DFT results

Sc2PS [P4/mmm]; PET-OMAD-S (machine-learned potential); K0 104 GPa
ThNF [R-3m], +2.25% biaxial strain in the (0001) plane; r²SCAN; lowest zone-center optical phonon frequency (negative if imaginary) 96.06 cm⁻¹
Lu2Ba3Se6 [I4/mmm]; HSE06; calculated smallest direct gap 1.996 eV; harmonic mean of the directional hole effective masses 0.518 m_e
SnCdCu2SeSTe2 [Cm]; r²SCAN; lowest zone-center optical phonon frequency (negative if imaginary) 46.39 cm⁻¹
AlCu2LaMg [I-4m2]; r²SCAN (remark: without LO-TO splitting); highest-frequency Γ mode without LO–TO splitting 287 cm⁻¹
SnIn7Ni4 [P-43m]; MACE-MPA-0 (machine-learned potential); K0 71 GPa
MnCs2F5 [P4/mmm]; r2SCAN+rVV10; magnetic moment per atom 0.00 μB per atom
Ir6WZr [P4/mmm]; PBEsol; K0 337 GPa
CdRb2F2I2 [I4/mmm]; B3LYP+SOC (remark: doubtful: it relaxed to a cell whose proportions differ from the given one's by over 8%); V/N 35.3 Å³ per atom
VZrAs [I4/mmm]; r²SCAN; calculated VBM–CBM gap 0.00 eV
Co4N [Pm-3m], +3% biaxial strain in the (111) plane; PBEsol; magnetic moment per atom 1.25 μB per atom
Cd4SSe2Te [P2/m]; HISS; V/N 23.4 Å³ per atom